Calculated properties

r2SCAN meta-GGA predicts that the lithium calcium germanide Li2CaGe (space group No. 216) has a magnetic moment per atom of 0.0 Bohr magnetons per atom.